Calculated properties

InGa₅P₆ (R3, no. 146) / r²SCAN (remark: doubtful: it includes the strain energy of another functional's geometry) / ΔH_f: -0.47 eV/atom
Hg₂MgSeTe₂ (I4̄m2, no. 119) / SevenNet-l3i5 (machine-learned potential) / volume: 34.1 Å³ per atom
NaLiNb₂O₆ (R3, no. 146), under uniaxial strain of -0.8% in the [0001] direction / HSE06@PBE / computed band gap E_g: 5.20 eV
Ti₃Pt₃GeSi₂ (P6̄2m, no. 189) / GGA-PBE / ΔH_f: -0.89 eV/atom